AsSb3Sc6Se2 [C2/m, #12], (010) slab, 5.9 Å film by r2SCAN → mean density of states in a window of roughly ±0.2 eV centred on EF 0.566 states/eV per atom